According to r2SCAN+rVV10 with HSE06 band edges, HfNBr on Mo0.5W0.5Se2 (remark: this method failed a lab check: barrier for holes) has a valence band offset (Mo<sub>0.5</sub>W<sub>0.5</sub>Se<sub>2</sub> relative to HfNBr) of 1.57 eV.

According to r2SCAN+rVV10 with HSE06 band edges, a MoSeTe/zirconium disulfide heterobilayer (remark: unreliable, as it has next to no gap; this method failed a lab check: barrier for holes) has a valence band offset (ZrS<sub>2</sub> relative to MoSeTe) of -1.60 eV.

According to r2SCAN+rVV10 with HSE06 band edges, Mo0.25W0.75Te2 on GaSe (remark: this method failed a lab check: barrier for holes) has a valence band offset (GaSe relative to Mo<sub>0.25</sub>W<sub>0.75</sub>Te<sub>2</sub>) of -1.48 eV.

According to r2SCAN+rVV10 with HSE06 band edges, a phosphorene/molybdenum disulfide heterobilayer (remark: this method failed a lab check: barrier for holes) has a valence band offset (MoS<sub>2</sub> relative to phosphorene) of -0.821 eV.

According to r2SCAN+rVV10 with HSE06 band edges, BN on MoO3 (remark: unreliable, as it has next to no gap; this method failed a lab check: barrier for holes) has a valence band offset (MoO<sub>3</sub> relative to BN) of -1.87 eV.

According to r2SCAN+rVV10 with HSE06 band edges, a Mo<sub>x</sub>W<sub>1−x</sub>Te<sub>2</sub> (x = 0.5)/hafnium nitride bromide heterobilayer (remark: this method failed a lab check: barrier for holes) has a valence band offset (HfNBr relative to Mo<sub>0.5</sub>W<sub>0.5</sub>Te<sub>2</sub>) of -2.14 eV.

At the r2SCAN+rVV10 with HSE06 band edges level, a lead(II) oxide/gallium(II) sulfide heterobilayer (remark: this method failed a lab check: barrier for holes) shows a valence band offset (GaS relative to PbO) of -1.46 eV.

At the r2SCAN+rVV10 with HSE06 band edges level, a germanium selenide/tin monosulfide heterobilayer (remark: this method failed a lab check: barrier for holes) shows a valence band offset (SnS relative to GeSe) of -0.109 eV.

According to r2SCAN+rVV10 with HSE06 band edges, a bismuth oxychloride/Bi<sub>2</sub>Te<sub>2</sub>Se heterobilayer (remark: this method failed a lab check: barrier for holes) has a valence band offset (Bi<sub>2</sub>Te<sub>2</sub>Se relative to BiOCl) of 2.54 eV.

At the r2SCAN+rVV10 with HSE06 band edges level, BN on MoS2 (remark: this method failed a lab check: barrier for holes) shows a valence band offset (MoS<sub>2</sub> relative to BN) of 0.464 eV.

According to r2SCAN+rVV10 with HSE06 band edges, a Mo<sub>x</sub>W<sub>1−x</sub>S<sub>2</sub> (x = 0.75)/PtTeSe heterobilayer (remark: this method failed a lab check: barrier for holes) has a valence band offset (PtTeSe relative to Mo<sub>0.75</sub>W<sub>0.25</sub>S<sub>2</sub>) of 0.512 eV.

According to r2SCAN+rVV10 with HSE06 band edges, an antimony telluride/bismuth telluride heterobilayer (remark: this method failed a lab check: barrier for holes) has a valence band offset (Bi<sub>2</sub>Te<sub>3</sub> relative to Sb<sub>2</sub>Te<sub>3</sub>) of -0.436 eV.